First-principles data

* gas-phase dissociative electron attachment e⁻ + Ta(NEt)F3 → Ta(NEt)F2⁻ + F: ωB97M-V//ωB97X-D3(BJ) (remark: not checked against measurements) 0 K thermochemical threshold energy 5.07 eV
* electron-induced loss of a singly charged oxygen cation from gas-phase SeO2(OH) leaving neutral SeO(OH) and 2 free electrons: ωB97M-V//ωB97X-D3(BJ) (remark: not checked against measurements) 0 K thermochemical threshold energy 16.22 eV
* gas-phase dissociative electron attachment e⁻ + SiMe3(NEtMe) → SiMe2(NEtMe) + CH3⁻: ωB97M-V//ωB97X-D3(BJ) (remark: not checked against measurements) 0 K thermochemical threshold energy 3.89 eV
* gas-phase dissociative ionization e⁻ + Ni(EtCp)(OH) → Ni(EtCp) + OH⁺ + 2 e⁻: r2SCAN-D4//ωB97X-D3(BJ) (remark: not checked against measurements) 0 K thermochemical threshold energy 17.41 eV